Calculated properties

amorphous germanium-silicon-tellurium (32 at.% Ge, 24 at.% Si and 44 at.% Te) by r²SCAN with HSE06's shift (remark: a learned potential made the glass; this method failed a lab check: Tauc gap, between like materials) => theoretical Tauc gap energy ET 0.688 eV
a-Hf-Y-Lu-Al-O (cation ratio Hf:Y:Lu:Al = 52:29:10:9) by r²SCAN with HSE06's shift (remark: a learned potential made the glass) => theoretical Tauc gap energy ET 5.52 eV, refractive index (633 nm) 2.033
a-La-Zr-Al-Hf-O (cation ratio La:Zr:Al:Hf = 32:29:27:12) by r²SCAN with HSE06's shift (remark: a learned potential made the glass) => theoretical Tauc gap energy ET 5.51 eV, refractive index (633 nm) 2.000
amorphous Ti50Zr32Hf18 oxide by r²SCAN with HSE06's shift (remark: a learned potential made the glass) => theoretical Tauc gap energy ET 4.26 eV, refractive index (633 nm) 2.274
a-Si29.5B9.7Ba3O20.2N37.6 by r²SCAN with HSE06's shift (remark: a learned potential made the glass) => theoretical Tauc gap energy ET 4.67 eV, refractive index (633 nm) 1.825
a-B-Al-Si-O (cation ratio B:Al:Si = 50:31:19) by r²SCAN with HSE06's shift (remark: a learned potential made the glass) => theoretical Tauc gap energy ET 6.93 eV, refractive index (633 nm) 1.518
a-Ti-Ga-O (cation ratio Ti:Ga = 60:40) by r²SCAN with HSE06's shift (remark: a learned potential made the glass) => theoretical Tauc gap energy ET 4.23 eV, refractive index (633 nm) 2.202
amorphous Al49La36Y15 oxide by r²SCAN with HSE06's shift (remark: a learned potential made the glass) => theoretical Tauc gap energy ET 5.71 eV, refractive index (633 nm) 1.873
a-Zr-La-Y-Ba-O (cation ratio Zr:La:Y:Ba = 47:30:15:8) by r²SCAN with HSE06's shift (remark: a learned potential made the glass) => theoretical Tauc gap energy ET 5.23 eV, refractive index (633 nm) 2.069
a-(Zr0.63Hf0.26Ge0.11)O2 by r²SCAN with HSE06's shift (remark: a learned potential made the glass) => theoretical Tauc gap energy ET 5.17 eV, refractive index (633 nm) 2.127
a-Hf19.2Al18.5O54.9N7.5 by r²SCAN with HSE06's shift (remark: a learned potential made the glass) => theoretical Tauc gap energy ET 4.61 eV, refractive index (633 nm) 2.015
a-Ti-Ba-Zr-Si-O (cation ratio Ti:Ba:Zr:Si = 52:25:15:8) by r²SCAN with HSE06's shift (remark: a learned potential made the glass) => theoretical Tauc gap energy ET 4.48 eV, refractive index (633 nm) 2.061
amorphous germanium-tellurium-selenium (23 at.% Ge, 35 at.% Te and 42 at.% Se) by r²SCAN with HSE06's shift (remark: a learned potential made the glass; this method failed a lab check: Tauc gap, between like materials) => theoretical Tauc gap energy ET 1.05 eV
amorphous germanium-arsenic-selenium-sulfur (29 at.% Ge, 22 at.% As, 27 at.% Se and 22 at.% S) by r²SCAN with HSE06's shift (remark: a learned potential made the glass; this method failed a lab check: Tauc gap, between like materials) => theoretical Tauc gap energy ET 1.31 eV
a-Si-P-B-O (cation ratio Si:P:B = 73:16:11) by r²SCAN with HSE06's shift (remark: a learned potential made the glass) => theoretical Tauc gap energy ET 7.74 eV, refractive index (633 nm) 1.477
amorphous germanium-arsenic-tellurium (32 at.% Ge, 13 at.% As and 55 at.% Te) by r²SCAN with HSE06's shift (remark: a learned potential made the glass; this method failed a lab check: Tauc gap, between like materials) => theoretical Tauc gap energy ET 0.458 eV
a-Hf-Mg-Ti-O (cation ratio Hf:Mg:Ti = 50:37:13) by r²SCAN with HSE06's shift (remark: a learned potential made the glass) => theoretical Tauc gap energy ET 4.51 eV, refractive index (633 nm) 2.019
amorphous germanium-silicon-tellurium (12 at.% Ge, 30 at.% Si and 58 at.% Te) by r²SCAN with HSE06's shift (remark: a learned potential made the glass; this method failed a lab check: Tauc gap, between like materials) => theoretical Tauc gap energy ET 1.10 eV
a-Si31Y7.1Al3.8O18N40.1 by r²SCAN with HSE06's shift (remark: a learned potential made the glass) => theoretical Tauc gap energy ET 4.43 eV, refractive index (633 nm) 1.983
a-Ta-Si-O (cation ratio Ta:Si = 69:31) by r²SCAN with HSE06's shift (remark: a learned potential made the glass) => theoretical Tauc gap energy ET 4.91 eV, refractive index (633 nm) 1.913
a-(Hf0.5Si0.5)O2 by r²SCAN with HSE06's shift (remark: a learned potential made the glass) => theoretical Tauc gap energy ET 5.90 eV, refractive index (633 nm) 1.788
amorphous germanium-selenium (27 at.% Ge and 73 at.% Se) by r²SCAN with HSE06's shift (remark: a learned potential made the glass; this method failed a lab check: Tauc gap, between like materials) => theoretical Tauc gap energy ET 1.93 eV
amorphous Hf54Sc25Zr21 oxide by r²SCAN with HSE06's shift (remark: a learned potential made the glass) => theoretical Tauc gap energy ET 5.38 eV, refractive index (633 nm) 2.124
a-Sn-Al-Si-O (cation ratio Sn:Al:Si = 65:19:16) by r²SCAN with HSE06's shift (remark: a learned potential made the glass) => theoretical Tauc gap energy ET 2.78 eV, refractive index (633 nm) 1.915
amorphous germanium-antimony-tellurium-selenium (31 at.% Ge, 7 at.% Sb, 32 at.% Te and 30 at.% Se) by r²SCAN with HSE06's shift (remark: a learned potential made the glass; this method failed a lab check: Tauc gap, between like materials) => theoretical Tauc gap energy ET 0.787 eV
a-Si-Al-P-O (cation ratio Si:Al:P = 68:26:6) by r²SCAN with HSE06's shift (remark: a learned potential made the glass) => theoretical Tauc gap energy ET 6.90 eV, refractive index (633 nm) 1.483
a-Ge-Ta-Te-O (cation ratio Ge:Ta:Te = 39:26:35) by r²SCAN with HSE06's shift (remark: a learned potential made the glass) => theoretical Tauc gap energy ET 4.25 eV, refractive index (633 nm) 1.944
a-Si22.9Y14.6O51.8N10.6 by r²SCAN with HSE06's shift (remark: a learned potential made the glass) => theoretical Tauc gap energy ET 5.06 eV, refractive index (633 nm) 1.794
amorphous As49Se28S23 by r²SCAN with HSE06's shift (remark: a learned potential made the glass; this method failed a lab check: Tauc gap, between like materials) => theoretical Tauc gap energy ET 1.61 eV
a-Si-Na-B-O (cation ratio Si:Na:B = 50:26:24) by r²SCAN with HSE06's shift (remark: a learned potential made the glass) => theoretical Tauc gap energy ET 6.40 eV, refractive index (633 nm) 1.478
a-Al-Zr-Hf-O (cation ratio Al:Zr:Hf = 65:27:8) by r²SCAN with HSE06's shift (remark: a learned potential made the glass) => theoretical Tauc gap energy ET 5.51 eV, refractive index (633 nm) 1.877
amorphous germanium-arsenic-tellurium-selenium (25 at.% Ge, 11 at.% As, 35 at.% Te and 29 at.% Se) by r²SCAN with HSE06's shift (remark: a learned potential made the glass; this method failed a lab check: Tauc gap, between like materials) => theoretical Tauc gap energy ET 0.899 eV